* DyTlSe$_{2}$ [R-3m, #166]: PBEsol avg. Fermi velocity v$_{F}$ 0.553 10⁵ m/s, spin polarization near E$_{F}$ -95.63 %, maximum atom-resolved spin moment 4.772 μ_B
* CoNiIn2 [P3m1]: PBEsol (remark: doubtful) avg. Fermi velocity v$_{F}$ 2.049 10⁵ m/s
* omega-phase Ti, -0.5% [0001] uniaxial strain: PBEsol avg. Fermi velocity v$_{F}$ 2.262 10⁵ m/s, strain energy 0.287 meV atom⁻¹, uniaxial tensile stress (negative in compression) -1.219 GPa
* ZrZnPbAl [Pmmm, #47]: PBEsol (remark: doubtful) avg. Fermi velocity v$_{F}$ 5.866 10⁵ m/s
* TaMo [Fd-3m, #227]: r2SCAN (remark: doubtful) avg. Fermi velocity v$_{F}$ 6.796 10⁵ m/s
* YHfPt$_{2}$ [P4/mmm, #123]: HSE06 avg. Fermi velocity v$_{F}$ 6.324 10⁵ m/s
* V$_{2}$C [P-3m1, #164]: PBEsol (remark: doubtful) avg. Fermi velocity v$_{F}$ 1.989 10⁵ m/s
* PdCd [Pm-3m, #221], keeping the PdIn lattice: PBEsol (remark: doubtful) avg. Fermi velocity v$_{F}$ 7.818 10⁵ m/s
* AuAgIn$_{2}$ [P3m1, #156]: r2SCAN (remark: doubtful) avg. Fermi velocity v$_{F}$ 8.266 10⁵ m/s
* TiIr [Pm-3m]: r2SCAN (remark: doubtful) avg. Fermi velocity v$_{F}$ 2.928 10⁵ m/s
* Ba$_{2}$IrAu [R3m, #160], (0001) plane strained biaxially by +2.4%: PBEsol avg. Fermi velocity v$_{F}$ 2.223 10⁵ m/s, strain energy 12.17 meV atom⁻¹, average of the two in-plane principal stresses (tension taken as positive) 2.236 GPa
* Sr2PtGe [R3m]: LDA (remark: doubtful) avg. Fermi velocity v$_{F}$ 3.250 10⁵ m/s
* BaIn$_{3}$ [Pm-3m, #221]: r2SCAN (remark: doubtful) avg. Fermi velocity v$_{F}$ 7.367 10⁵ m/s
* α-Co [P6$_{3}$/mmc, #194]: r2SCAN (remark: doubtful) avg. Fermi velocity v$_{F}$ 3.595 10⁵ m/s
* PuRh$_{3}$ [Pm-3m, #221]: PBEsol avg. Fermi velocity v$_{F}$ 1.055 10⁵ m/s
* AgSbTe$_{2}$ [Cmmm, #65], keeping the AuSbTe$_{2}$ lattice: AM05 (remark: doubtful) avg. Fermi velocity v$_{F}$ 8.111 10⁵ m/s